[r²SCAN+U] monoclinic HoMnTeO₆ [C2/c]: distance to the next valence band of its spin = 0.00 eV
[r²SCAN+U+rVV10] monoclinic Li₂MnBr₅ [Cm]: distance to the next valence band of its spin = 0.01 eV
[r²SCAN+U] monoclinic Ca₂HfWO₆ [P2₁/c]: distance to the next valence band of its spin = 0.00 eV
[r²SCAN+U] orthorhombic CrTa₂O₅N [Pmn2₁]: distance to the next valence band of its spin = 0.01 eV
[DFT (r2SCAN)] rhombohedral Na₄CePu₃S₈ [R3̄m]: distance to the next valence band of its spin = 0.46 eV, distance to the valence top of the other spin = 2.18 eV
[r²SCAN+U] tetragonal RaYCuFeO₅ [P4mm]: distance to the next valence band of its spin = 0.76 eV
[r²SCAN+rVV10] monoclinic Ca₅MnSe₆ [C2/m]: distance to the next valence band of its spin = 0.00 eV
[r²SCAN+rVV10] orthorhombic FrAuNpTe₃ [Cmcm]: distance to the next valence band of its spin = 0.03 eV
[DFT (r2SCAN)] orthorhombic Na₂FeSe₂ [Ibam]: distance to the next valence band of its spin = 0.00 eV
[r²SCAN+rVV10] Ce3OsI3 [P21/m]: distance to the next valence band of its spin = 0.00 eV
[r²SCAN+U] orthorhombic SrMg₁₄VO₁₆ [Pmmm]: distance to the next valence band of its spin = 0.00 eV
[r²SCAN+U+rVV10] Tl3Cd2MnCl9 [P-3m1]: distance to the next valence band of its spin = 0.23 eV
[r²SCAN+U+rVV10] cubic Fr₂LiMoBr₆ [Fm3̄m]: distance to the next valence band of its spin = 0.12 eV
[r²SCAN+rVV10] rhombohedral Ba₃FeUSe₆ [R3̄c]: distance to the next valence band of its spin = 0.00 eV
[DFT (r2SCAN)] monoclinic AgCd(SO₄)₂ [C2/m]: distance to the next valence band of its spin = 0.04 eV
[r²SCAN+rVV10] cubic K₆EuI₈ [Fm3̄m]: distance to the next valence band of its spin = 0.00 eV, distance to the valence top of the other spin = 2.98 eV
[DFT (r2SCAN)] trigonal K₃Cd₂PdF₉ [P3̄m1]: distance to the next valence band of its spin = 0.13 eV
[r²SCAN+U] rhombohedral FrNiAsO₄ [R3̄]: distance to the next valence band of its spin = 0.00 eV
[DFT (r2SCAN)] monoclinic TlCu₂O₄ [C2/c]: distance to the next valence band of its spin = 0.93 eV
[DFT (r2SCAN)] orthorhombic Yb₃B₅O₁₂ [Pmna]: distance to the next valence band of its spin = 0.00 eV, distance to the valence top of the other spin = 0.27 eV
[r²SCAN+U+rVV10] triclinic K₂InVCl₆ [P1̄]: distance to the next valence band of its spin = 0.15 eV
[r²SCAN+U] tetragonal Nb₂WO₆ [P4₂/mnm]: distance to the next valence band of its spin = 0.68 eV
[DFT (r2SCAN)] K3CmO3 [Imma]: distance to the next valence band of its spin = 0.05 eV
[DFT (r2SCAN)] monoclinic CaPdF₅ [C2/c]: distance to the next valence band of its spin = 0.95 eV